Compound, Case, Method, Remark, Shortest Mo-W distance (between the lower Mo and the upper W) [Å]
bcc Mo(110) / bcc W(110) junction, "the lowest in energy of 3 small samples, listed from the bottom up, strained by up to 0.3%, close-packed rows parallel, with about 25% of the atoms exchanged at random between the two interfacial planes", DFT (r2SCAN), "the mixing is imposed, and needn't be stable", 2.73